Simulation summary

barium copper zirconium sulfide Ba2Cu2ZrS5 (C2/m)
functional: r²SCAN + SOC
remark: The undoped crystal's own electrons and holes change the coefficient by 10 μV/K or more up to 10¹⁹ per cm³ at 600 K and up to 10²⁰ at 900 K, and the second set's often at heavier doping and lower temperature too. Those values, of which some even have their sign reversed, hang on the gap, and on giving electrons and holes the same relaxation time. r2SCAN usually makes a gap too narrow. HSE06 gives these bands a gap of 0.95 eV
intrinsic Seebeck coefficient along the least conductive principal axis at room temperature: 302 μV/K
intrinsic Seebeck coefficient along the least conductive principal axis at 600 K: 226 μV/K
intrinsic Seebeck coefficient along the least conductive principal axis at 900 K: 185 μV/K